{"formula": "HgMg2Se5Zn2", "sg": "Cmc21, No. 36", "xc": "HSE06", "calculated E_g (direct) [eV]": 2.22}
{"formula": "InLiTe4Zn2", "sg": "I-42m, No. 121", "xc": "HSE06", "calculated E_g (direct) [eV]": 2.26}
{"formula": "CuHfRbTe3", "sg": "P21/m, No. 11", "xc": "HSE06", "calculated E_g (direct) [eV]": 0.67}
{"formula": "C3Mg2", "sg": "Pnnm, No. 58", "xc": "HSE06", "calculated E_g (direct) [eV]": 3.52}
{"formula": "huntite-type B4Ga3NdO12", "xc": "HSE06", "remark": "4f levels left out", "calculated E_g (direct) [eV]": 6.83}
{"formula": "In2O7Ti2", "sg": "Fd-3m, No. 227", "xc": "r²SCANh", "calculated E_g (direct) [eV]": 2.10, "ρ [g cm⁻³]": 5.97, "energy above the convex hull of competing phases [meV atom⁻¹]": 111}
{"formula": "Ca4O5Zn", "sg": "I4, No. 79", "xc": "HSE06", "calculated E_g (direct) [eV]": 4.92, "ρ [g cm⁻³]": 3.89, "energy above the convex hull of competing phases [meV atom⁻¹]": 64}
{"formula": "Cu2GeS2Se", "sg": "Imm2, No. 44", "xc": "HSE06", "calculated E_g (direct) [eV]": 0.69}
{"formula": "double perovskite Ba2InO6Ta", "xc": "HSE06", "calculated E_g (direct) [eV]": 5.93}
{"formula": "AsCdP", "sg": "I212121, No. 24", "xc": "HSEsol", "calculated E_g (direct) [eV]": 1.75, "calculated electronic band gap E_g with SOC included [eV]": 1.17, "ρ [g cm⁻³]": 5.25, "energy above the convex hull of competing phases [meV atom⁻¹]": 30}
{"formula": "AlSiTe", "sg": "R-3m, No. 166", "xc": "HSE06", "calculated E_g (direct) [eV]": 2.17, "ρ [g cm⁻³]": 3.52, "energy above the convex hull of competing phases [meV atom⁻¹]": 7}
{"formula": "Ba3Sn2", "sg": "P43212, No. 96", "xc": "r²SCAN", "calculated E_g (direct) [eV]": 0.78}
{"formula": "Cu2Rb2SnTe4", "sg": "C2/c, No. 15", "xc": "HSE06", "calculated E_g (direct) [eV]": 1.28}
{"formula": "BiCaO3", "sg": "R3, No. 146", "xc": "HSE06", "calculated E_g (direct) [eV]": 3.02}
{"formula": "AlCDyO", "sg": "R-3m, No. 166", "xc": "HSE06", "remark": "4f levels left out", "calculated E_g (direct) [eV]": 1.77, "calculated electronic band gap E_g with SOC included [eV]": 1.14}
{"formula": "HfTe4", "sg": "P21/m, No. 11", "xc": "HSE06", "calculated E_g (direct) [eV]": 0.76, "calculated electronic band gap E_g with SOC included [eV]": 0.49, "ρ [g cm⁻³]": 6.17, "energy above the convex hull of competing phases [meV atom⁻¹]": 15}